First-principles data

## freestanding (110)-oriented tetragonal Hf₀.₅Zr₀.₅O₂ (P42/nmc) thin film with a thickness of 6 cation layers, indices based on a 3.6 × 3.6 × 5.2 Å unit cell, alternating Hf/Zr layers, 1 substitution(s) of 2 Cl for one O per 26 Å² on each side
r2SCAN+rVV10 results
remark: not checked against measurements; the film left that phase as it relaxed, and what it became depends on the search
mean bond length of Cl bound to 2 cations (at the surface): 2.61 Å
mean Bader charge of Cl bound to 2 cations (at the surface): -0.64 e
mean bond length of O bound to 2 cations (at the surface): 1.91 Å
mean Bader charge of O bound to 2 cations (at the surface): -1.15 e
mean bond length of O bound to 4 cations (at the surface): 2.17 Å
mean Bader charge of O bound to 4 cations (at the surface): -1.35 e